DFT (r2SCAN) run on Ca-Sc-Pt compound CaScPt₄ (space group F4̄3m, cubic), Na(Ca) center, sublattice concentration 1/4 finished: DOS near E_F (about ±0.4 eV) = 0.617 states/eV per atom
r²SCAN+rVV10 run on orthorhombic ruthenium diboride, V(Ru) (q = 0) center, 24-atom supercell finished: DOS near E_F (about ±0.4 eV) = 0.240 states/eV per atom
DFT (PBE) run on molybdenum mononitride (MoN) (space group P6₃/mmc, hexagonal), S(N) center, sublattice concentration 1/16 finished: DOS near E_F (about ±0.4 eV) = 0.448 states/eV per atom
LAK run on Sr₂Co₂O₅ (strontium cobalt oxide) (space group P4/mmm, tetragonal) (remark: doubtful) finished: DOS near E_F (about ±0.4 eV) = 0.296 states/eV per atom, spin polarization near the Fermi level = -83.54 %